Simulation summary

clean Si(100) surface with the p(2×2) buckled-dimer reconstruction, one impact of a neutral 25 eV Ar atom, off-normal angle 55°, line of incidence missing the top Si by 0.80 Å and Si at 1.4 Å below the top by 1.31 Å, substrate at 0 K, z measured downward from the highest host atom, z < 0 above | r²SCAN molecular dynamics (remark: one trajectory, not a mean) | nearest-neighbor distance of the projectile at t = 1.2 fs: 3.75 angstrom | nearest-neighbor distance of the projectile at t = 7.1 fs: 3.12 angstrom | nearest-neighbor distance of the projectile at t = 13.1 fs: 2.50 angstrom | nearest-neighbor distance of the projectile at t = 19.2 fs: 1.95 angstrom | nearest-neighbor distance of the projectile at t = 26 fs: 1.63 angstrom | nearest-neighbor distance of the projectile at t = 34.2 fs: 2.00 angstrom
hydroxylated monoclinic HfO2(-111), with 2.3 terminal OH, 2.3 bridging OH and 2.3 H2O per nm², one impact of a neutral 50 eV Ar atom, incident along the normal, aimed at a point 0.1 Å from the highest Hf atom, on a line that passes 1.78 Å from O 1.0 Å below the top and 0.10 Å from Hf 2.1 Å below the top, slab at 0 K, depths below the host's highest atom, negative above it | r²SCAN molecular dynamics (remark: the pseudopotentials make the closest collision's repulsion too high; one trajectory, not a mean) | nearest-neighbor distance of the projectile at t = 0.8 fs: 3.51 angstrom | nearest-neighbor distance of the projectile at t = 5 fs: 3.01 angstrom | nearest-neighbor distance of the projectile at t = 9.2 fs: 2.58 angstrom | nearest-neighbor distance of the projectile at t = 13.4 fs: 2.24 angstrom | nearest-neighbor distance of the projectile at t = 17.6 fs: 1.83 angstrom | nearest-neighbor distance of the projectile at t = 23.1 fs: 1.38 angstrom
α-quartz SiO2(0001) with 9.7 geminal silanols per nm² plus 2.8 HF per nm², one impact of a neutral 25 eV Ar atom, θ_i = 0°, aimed at a spot 0.1 Å from the highest-lying Si atom, trajectory line 1.57 Å from H lying 1.6 Å above the top and 1.78 Å from O lying 1.6 Å above the top, T = 0 K, depth counted down from the host's highest atom, negative above it | r²SCAN molecular dynamics (remark: one trajectory, not a mean) | nearest-neighbor distance of the projectile at t = 37.1 fs: 1.81 angstrom | nearest-neighbor distance of the projectile at t = 40.1 fs: 1.89 angstrom | nearest-neighbor distance of the projectile at t = 99.8 fs: 2.54 angstrom | nearest-neighbor distance of the projectile at t = 196.9 fs: 2.60 angstrom | nearest-neighbor distance of the projectile at t = 258.3 fs: 2.74 angstrom | nearest-neighbor distance of the projectile at t = 351.9 fs: 3.36 angstrom
reconstructed, unterminated β-Si3N4(0001) slab, one impact of a neutral 25 eV O atom, incidence: normal, impact parameters: 1.78 Å (N, 0.8 Å deep) and 0.46 Å (Si, 1.9 Å deep), slab temperature: 0 K, depth origin: topmost host atom, positive downward | r²SCAN molecular dynamics (remark: one trajectory, not a mean) | nearest-neighbor distance of the projectile at t = 24.7 fs: 1.67 angstrom | nearest-neighbor distance of the projectile at t = 32.2 fs: 1.66 angstrom | nearest-neighbor distance of the projectile at t = 48.3 fs: 1.72 angstrom | nearest-neighbor distance of the projectile at t = 71.8 fs: 1.70 angstrom | nearest-neighbor distance of the projectile at t = 122.4 fs: 1.71 angstrom | nearest-neighbor distance of the projectile at t = 185.6 fs: 1.71 angstrom
clean Si0.5Ge0.5(100) with the p(2×2) buckled-dimer reconstruction, one impact of a neutral 15 eV Ar atom, normal incidence, aim offset 0.1 Å from the highest Si atom, miss distances 0.10 Å from Si at 0.9 Å depth and 1.97 Å from Ge at 3.1 Å depth, slab 0 K, depth below the host's highest atom, negative above | r²SCAN molecular dynamics (remark: one trajectory, not a mean) | nearest-neighbor distance of the projectile at t = 61.9 fs: 2.72 angstrom | nearest-neighbor distance of the projectile at t = 84.9 fs: 3.06 angstrom | nearest-neighbor distance of the projectile at t = 126.9 fs: 3.37 angstrom | nearest-neighbor distance of the projectile at t = 168.9 fs: 2.90 angstrom | nearest-neighbor distance of the projectile at t = 210.9 fs: 3.38 angstrom | nearest-neighbor distance of the projectile at t = 252.9 fs: 4.31 angstrom
adsorbate-free W(100), one impact of a neutral 25 eV He atom, target at 0 K, bombarded at normal incidence, line of incidence 1.81 and 1.89 Å from two W atoms in the top surface plane, depth zero at the highest host atom, negative on the vacuum side | r²SCAN molecular dynamics (remark: one trajectory, not a mean) | nearest-neighbor distance of the projectile at t = 0.4 fs: 3.52 angstrom | nearest-neighbor distance of the projectile at t = 2.3 fs: 2.98 angstrom | nearest-neighbor distance of the projectile at t = 4.1 fs: 2.50 angstrom | nearest-neighbor distance of the projectile at t = 6 fs: 2.10 angstrom | nearest-neighbor distance of the projectile at t = 8 fs: 1.86 angstrom | nearest-neighbor distance of the projectile at t = 10 fs: 1.71 angstrom
two-dimensional WSe2 monolayer, one impact of a neutral 15 eV Ar atom, θ = 0°, impact point 0.1 Å from the topmost W, trajectory 1.84 Å and 1.87 Å from two uppermost Se atoms, T = 0 K, depth measured downward from the host's top atom, negative above it | r²SCAN molecular dynamics (remark: one trajectory, not a mean) | nearest-neighbor distance of the projectile at t = 65 fs: 2.77 angstrom | nearest-neighbor distance of the projectile at t = 79.5 fs: 3.26 angstrom | nearest-neighbor distance of the projectile at t = 92.7 fs: 3.65 angstrom | nearest-neighbor distance of the projectile at t = 105.7 fs: 4.02 angstrom
Mo(110) + 0.5 ML O (3-fold hollow, 2×1), one impact of a neutral 15 eV Ar atom, normal incidence, aimed at a point 0.1 Å from the middle of the widest gap between the top atoms, trajectory passing 1.57 Å from a Mo atom 0.1 Å below the top and 1.60 Å from a Mo atom 0.1 Å below the top, slab at 0 K, depth measured down from the host's highest atom, negative above it | r²SCAN molecular dynamics (remark: one trajectory, not a mean) | nearest-neighbor distance of the projectile at t = 57.1 fs: 2.11 angstrom | nearest-neighbor distance of the projectile at t = 78.1 fs: 2.68 angstrom | nearest-neighbor distance of the projectile at t = 96.1 fs: 2.96 angstrom | nearest-neighbor distance of the projectile at t = 111.1 fs: 3.22 angstrom | nearest-neighbor distance of the projectile at t = 126.1 fs: 3.56 angstrom | nearest-neighbor distance of the projectile at t = 141.1 fs: 3.97 angstrom